orthorhombic Al3La2Si [Pmm2]
functional: DFT-PBEsol
remark: without LO-TO splitting
top zone-centre optical mode: 417 cm⁻¹

Ba2LaFeO6 [Fm-3m]
functional: BLYP
remark: not the ground state
heat of formation: -2.70 eV/atom

orthorhombic SnPbSeS [Pmm2], (100) in-plane biaxial strain of +3%
functional: DFT (LDA)
remark: without LO-TO splitting
top zone-centre optical mode: 203 cm⁻¹

YSi2 [P6/mmm], +1.6% uniaxial strain along [0001], other dimensions held
functional: DFT-PBEsol
near-Fermi-level density of states (DOS, window half-width ≈ 0.2 eV): 0.579 states/eV per atom
mean Fermi velocity ⟨v_F⟩: 7.011 10⁵ m/s
strain energy per atom: 2.110 meV/atom
σ_uniaxial (tensile > 0): 2.102 GPa

Cd2Mg3ZnTe6 [P1]
functional: DFT-PBEsol
longitudinal wave velocity of the polycrystalline aggregate: 3.484 km/s
transverse sound velocity v_t of the polycrystalline aggregate: 1.697 km/s
Debye temperature from elastic constants: 177.6 K

ScV2B6 [P6/mmm]
functional: DFT-r2SCAN
room-temperature resistivity: 11.1 μΩ·cm

orthorhombic W2Ti [Cmme]
functional: LAK
volume per atom: 16.6 Å³/atom

tetragonal InPd6Ti [P4/mmm]
functional: PET-OMat-S (machine-learned potential)
incompressibility: 154 GPa